Compound; Functional; Remark; Result; lab value
SnS(100) [Pnma] on CsH(111) [Fm-3m]; r2SCAN+rVV10 with HSE06 band edges; -; "ΔE_v (SnS relative to CsH) -1.02 eV; ΔE_c (SnS relative to CsH) -3.02 eV"; -
Pm-3m KMgH3(100) on F-43m InP(100), fit 2; r2SCAN+rVV10 with HSE06 band edges; -; "ΔE_v (KMgH3 relative to InP) -0.951 eV; ΔE_c (KMgH3 relative to InP) 1.28 eV"; -
NdN(100) [Fm-3m] on Ar(100) [Fm-3m], coincidence cell 2; r2SCAN+rVV10 with HSE06 band edges; 4f levels left out; "ΔE_v (NdN relative to Ar) 7.83 eV; ΔE_c (NdN relative to Ar) -2.09 eV"; -
I4/mcm SrS2(001) on Fm-3m PbSe(100); r2SCAN+rVV10 with HSE06 band edges; -; "ΔE_v (SrS2 relative to PbSe) 0.507 eV; ΔE_c (SrS2 relative to PbSe) 2.57 eV"; -
Cu2CdSiS4(010) [Pmn2_1] on GaSe(0001) [P-6m2]; r2SCAN+rVV10 with HSE06 band edges; -; "ΔE_v (Cu2CdSiS4 relative to GaSe) -0.286 eV; ΔE_c (Cu2CdSiS4 relative to GaSe) 0.291 eV"; -
LiO(0001) [P6_3/mmc] on MoTe2(0001) [P6_3/mmc]; r2SCAN+rVV10 with HSE06 band edges; -; "ΔE_v (LiO relative to MoTe2) -0.0571 eV; ΔE_c (LiO relative to MoTe2) 3.10 eV"; -
Si(100) [Fd-3m] on MoS2(0001) [P6_3/mmc]; r2SCAN+rVV10 with HSE06 band edges; -; "ΔE_v (Si relative to MoS2) 0.261 eV; ΔE_c (Si relative to MoS2) -0.0697 eV"; -
Mg2PN3(100) [Cmc2_1] on TiO2(101) [P4_2/mnm], coincidence cell 2; r2SCAN+rVV10 with HSE06 band edges; -; "ΔE_v (Mg2PN3 relative to TiO2) 0.827 eV; ΔE_c (Mg2PN3 relative to TiO2) 2.60 eV"; -
Pm-3m SrTiO3(100) on Amm2 BaTiO3(100); r2SCAN+rVV10 with HSE06 band edges; -; "ΔE_v (SrTiO3 relative to BaTiO3) 0.0893 eV; ΔE_c (SrTiO3 relative to BaTiO3) -0.0905 eV"; the interface of SrTiO3 with BaTiO3: valence band offset = 0 eV (in size)
Ba4As2O(001) [I4/mmm] on NaYS2(10-14) [R-3m]; r2SCAN+rVV10 with HSE06 band edges; -; "ΔE_v (Ba4As2O relative to NaYS2) 1.77 eV; ΔE_c (Ba4As2O relative to NaYS2) -0.278 eV"; -
RbYS2(0001) [R-3m] on HfS2(0001) [P-3m1]; r2SCAN+rVV10 with HSE06 band edges; -; "ΔE_v (RbYS2 relative to HfS2) 1.23 eV; ΔE_c (RbYS2 relative to HfS2) 2.61 eV"; -
Si(110) [Fd-3m] on La2Si2O7(011) [P2_1/c]; r2SCAN+rVV10 with HSE06 band edges; -; "ΔE_v (Si relative to La2Si2O7) 2.52 eV; ΔE_c (Si relative to La2Si2O7) -3.31 eV"; -
R-3m RbPrSe2(10-14) on Pn-3m Cu2O(110); r2SCAN+rVV10 with HSE06 band edges; 4f levels left out; "ΔE_v (RbPrSe2 relative to Cu2O) -0.0128 eV; ΔE_c (RbPrSe2 relative to Cu2O) 0.550 eV"; -
KAlF4(001) [P4/mbm] on Al2O3(01-12) [R-3c]; r2SCAN+rVV10 with HSE06 band edges; -; "ΔE_v (KAlF4 relative to Al2O3) -1.74 eV; ΔE_c (KAlF4 relative to Al2O3) -0.236 eV"; -
C2/m As2Te3(201) on F-43m BP(110); r2SCAN+rVV10 with HSE06 band edges; -; "ΔE_v (As2Te3 relative to BP) 0.305 eV; ΔE_c (As2Te3 relative to BP) -0.980 eV"; -
KBr(100) [Fm-3m] on LiF(100) [Fm-3m]; r2SCAN+rVV10 with HSE06 band edges; -; "ΔE_v (KBr relative to LiF) 3.09 eV; ΔE_c (KBr relative to LiF) -3.24 eV"; -
HfO2(111) [Fm-3m] on SrIn2P2(0001) [P6_3/mmc]; r2SCAN+rVV10 with HSE06 band edges; -; "ΔE_v (HfO2 relative to SrIn2P2) -3.36 eV; ΔE_c (HfO2 relative to SrIn2P2) 1.07 eV"; -
P213 OsSi(110) on F-43m AlP(110); r2SCAN+rVV10 with HSE06 band edges; -; "ΔE_v (OsSi relative to AlP) 1.67 eV; ΔE_c (OsSi relative to AlP) 0.197 eV"; -
GeSb2Te4(0001) [R-3m] on ZnS(0001)A [P6_3mc] [4H polytype]; r2SCAN+rVV10 with HSE06 band edges; -; "ΔE_v (GeSb2Te4 relative to ZnS) 2.06 eV; ΔE_c (GeSb2Te4 relative to ZnS) -1.15 eV"; -
Bi2Se3O10(100) [C2/c] on ScTaO4(110) [P2/c]; r2SCAN+rVV10 with HSE06 band edges; -; "ΔE_v (Bi2Se3O10 relative to ScTaO4) -0.800 eV; ΔE_c (Bi2Se3O10 relative to ScTaO4) -1.90 eV"; -
Hg3S2Cl2(100) [I2_13] on SrTiO3(100) [Pm-3m]; r2SCAN+rVV10 with HSE06 band edges; -; "ΔE_v (Hg3S2Cl2 relative to SrTiO3) -0.281 eV; ΔE_c (Hg3S2Cl2 relative to SrTiO3) -0.540 eV"; -
P43212 ZnP2(001) on R-3m MgCN2(01-12); r2SCAN+rVV10 with HSE06 band edges; -; "ΔE_v (ZnP2 relative to MgCN2) 1.71 eV; ΔE_c (ZnP2 relative to MgCN2) -1.19 eV"; -
GaN(110) [F-43m] on Zn2SnO4(100) [Imma] [spinel (110)]; r2SCAN+rVV10 with HSE06 band edges; -; "ΔE_v (GaN relative to Zn2SnO4) 0.374 eV; ΔE_c (GaN relative to Zn2SnO4) 0.562 eV"; -
Pm-3m PbTiO3(100) on P42/mnm MgF2(110); r2SCAN+rVV10 with HSE06 band edges; -; "ΔE_v (PbTiO3 relative to MgF2) 4.16 eV; ΔE_c (PbTiO3 relative to MgF2) -2.76 eV"; -
Ga2Te5(100) [I4/m] on Bi4O7(010) [P-1]; r2SCAN+rVV10 with HSE06 band edges; -; "ΔE_v (Ga2Te5 relative to Bi4O7) 0.0622 eV; ΔE_c (Ga2Te5 relative to Bi4O7) -0.534 eV"; -
InBr(010) [Cmcm] on SnF4(001) [I4/mmm]; r2SCAN+rVV10 with HSE06 band edges; -; "ΔE_v (InBr relative to SnF4) 5.56 eV; ΔE_c (InBr relative to SnF4) 1.32 eV"; -
BiO2(100) [C2/c] on Bi2TeO6(010) [Cmce]; r2SCAN+rVV10 with HSE06 band edges; -; "ΔE_v (BiO2 relative to Bi2TeO6) -0.188 eV; ΔE_c (BiO2 relative to Bi2TeO6) -0.845 eV"; -
SrTiO3(100) [Pm-3m] on As2Te3(100) [C2/m]; r2SCAN+rVV10 with HSE06 band edges; -; "ΔE_v (SrTiO3 relative to As2Te3) -1.73 eV; ΔE_c (SrTiO3 relative to As2Te3) 0.942 eV"; -
R-3c CaCO3(10-14) on R-3m KBiS2(10-11); r2SCAN+rVV10 with HSE06 band edges; -; "ΔE_v (CaCO3 relative to KBiS2) -2.47 eV; ΔE_c (CaCO3 relative to KBiS2) 2.97 eV"; -
P42/mnm CoF2(101) on Pnma Cs2S(101); r2SCAN+rVV10 with HSE06 band edges; -; "ΔE_v (CoF2 relative to Cs2S) -2.89 eV; ΔE_c (CoF2 relative to Cs2S) -1.14 eV"; -
R3m GeTe(11-20) on P-3m1 TiS2(0001); r2SCAN+rVV10 with HSE06 band edges; -; "ΔE_v (GeTe relative to TiS2) 0.470 eV; ΔE_c (GeTe relative to TiS2) 0.561 eV"; -
P63mc AlN(11-20) on I-42d CuInSe2(101); r2SCAN+rVV10 with HSE06 band edges; -; "ΔE_v (AlN relative to CuInSe2) -1.39 eV; ΔE_c (AlN relative to CuInSe2) 3.51 eV"; -